Task: estimate the HSE06 on r2SCAN geometries result for an In atom (bonded to 5 O at 2.12 to 2.18 Å) in InGaZnO₄ in a low-density amorphous state at 4.75 g/cm³ (defect-free, quenched sample 3) (remark: such values missed their lab check, which had only other elements; a learned potential made the glass).
Answer: ¹¹⁵In NQCC (C_Q) -39 MHz

Task: estimate the LAK on r2SCAN geometries result for an In atom (bonded to 5 O; to 6 O without the defect; 2.56 Å from the defect) at an O vacancy (charge +2; the missing O was bonded to 4 In; nearest metals In at 2.3 Å, In at 2.4 Å, In at 2.5 Å, In at 2.6 Å and In at 3.6 Å) in a-InGaZnO (In:Ga:Zn = 3:1:1) (remark: such values missed their lab check, which had only other elements; a learned potential made the glass).
Answer: ¹¹⁵In NQCC (C_Q) -217 MHz